{"compound": "BaPd₄Ge₄", "space_group": "I4/m", "system": "(0 0 1) surface plane, 9.5 Å film", "method": "DFT (PBEsol)", "specific surface energy [J m-2]": 0.8}
{"compound": "ordered Mg₀.₅Cd₀.₅S", "space_group": "P4̄m2", "system": "(1 0 0) surface plane, 6.1 Å film", "method": "MACE-MPA-0 (machine-learned potential)", "specific surface energy [J m-2]": 0.5}
{"compound": "Cu₂SiSeTe₂", "space_group": "Cmc2₁", "system": "(1 0 0) surface plane, 12.2 Å film", "method": "LAK", "remark": "doubtful: it includes the strain energy of another functional's geometry", "specific surface energy [J m-2]": 0.2}
{"compound": "LiErS₂", "space_group": "R3̄m", "system": "(112̄0) surface plane, 3.9 Å film", "method": "PBEsol+SOC", "remark": "doubtful", "specific surface energy [J m-2]": 0.8}
{"compound": "Hf₃N₄", "space_group": "C2/m", "system": "(0 0 1) surface plane, 16.2 Å film", "method": "hybrid DFT (HSE06)", "specific surface energy [J m-2]": 1.4}
{"compound": "V₅Si", "space_group": "Cmmm", "system": "(0 1 0) surface plane, 12.2 Å film", "method": "optB88-vdW", "remark": "doubtful: it includes the strain energy of another functional's geometry", "specific surface energy [J m-2]": 3.1}
{"compound": "SrCa2Au3", "space_group": "P4/mmm", "system": "(101) surface, 13.8 Å film", "method": "MS-B86bl", "remark": "doubtful: it includes the strain energy of another functional's geometry", "specific surface energy [J m-2]": 0.8}
{"compound": "Al₂SSe₂", "space_group": "Imm2", "system": "(1 1 0) surface plane, 10.8 Å film", "method": "DFT (r2SCAN)", "specific surface energy [J m-2]": 0.5}
{"compound": "TiRuIrAl", "space_group": "F4̄3m", "system": "(1 1 0) surface plane, 12.8 Å film", "method": "r²SCAN+SOC", "specific surface energy [J m-2]": 2.8}
{"compound": "Sr2PtH6", "space_group": "Cmce", "system": "(110) surface, 7.7 Å film", "method": "DFT (PBEsol)", "specific surface energy [J m-2]": 0.7}
{"compound": "NaReF₆", "space_group": "Fm3̄m", "system": "(0 0 1) surface plane, 12.6 Å film", "method": "DFT-LDA", "remark": "doubtful: it includes the strain energy of another functional's geometry", "specific surface energy [J m-2]": 0.3}
{"compound": "Au4Zn", "space_group": "R-3m", "system": "(0001) surface, 11.4 Å film", "method": "vdW-DF2", "remark": "doubtful: it includes the strain energy of another functional's geometry", "specific surface energy [J m-2]": 0.3}
{"compound": "CrPtNi₃", "space_group": "C2/m", "system": "(1 0 0) surface plane, 12.7 Å film", "method": "WC", "remark": "doubtful: it includes the strain energy of another functional's geometry", "specific surface energy [J m-2]": 2.7}
{"compound": "MgF2", "space_group": "Pbcn", "system": "(010) surface, 11.1 Å film", "method": "DFT (r2SCAN)", "specific surface energy [J m-2]": 0.9}
{"compound": "Nb₂W", "space_group": "I4/mmm", "system": "(0 0 1) surface plane, 14.6 Å film", "method": "SG4", "specific surface energy [J m-2]": 2.9}
{"compound": "IrCo", "space_group": "P6̄m2", "system": "(112̄0) surface plane, 7.9 Å film", "method": "hybrid DFT (HSE06)", "remark": "doubtful: it includes the strain energy of another functional's geometry", "specific surface energy [J m-2]": 1.9}
{"compound": "Sc5AsSe4", "space_group": "Immm", "system": "(100) surface, 7.6 Å film", "method": "DFT (r2SCAN)", "specific surface energy [J m-2]": 1.0}
{"compound": "Sc4SiPS2", "space_group": "I-4m2", "system": "(100) surface, 10.5 Å film", "method": "DFT (PBEsol)", "specific surface energy [J m-2]": 0.8}
{"compound": "hexagonal Ti₃Sn", "system": "(101̄1) surface plane, 10.3 Å film", "method": "r²SCAN-L", "remark": "doubtful: it includes the strain energy of another functional's geometry", "specific surface energy [J m-2]": 1.9}
{"compound": "KCuCl₂", "space_group": "R3̄m", "system": "(112̄0) surface plane, 9.7 Å film", "method": "PET-OMAD-S (machine-learned potential)", "specific surface energy [J m-2]": 0.1}
{"compound": "Mg₃SeTe₂", "space_group": "Cc", "system": "(0 1 0) surface plane, 20.0 Å film", "method": "DFT (PBEsol)", "specific surface energy [J m-2]": 0.4}
{"compound": "TiV₃", "space_group": "P4/nmm", "system": "(1 0 0) surface plane, 7.5 Å film", "method": "DFT (PBEsol)", "specific surface energy [J m-2]": 2.4}
{"compound": "Y2SnN", "space_group": "P63/mmc", "system": "(10-10) surface, 15.1 Å film", "method": "r²SCAN+SOC", "remark": "doubtful: it includes the strain energy of another functional's geometry", "specific surface energy [J m-2]": 1.5}
{"compound": "Fe₂P₂O₇", "space_group": "C2/m", "system": "(0 1 0) surface plane, 8.0 Å film", "method": "optPBE-vdW", "remark": "doubtful: it includes the strain energy of another functional's geometry", "specific surface energy [J m-2]": 0.5}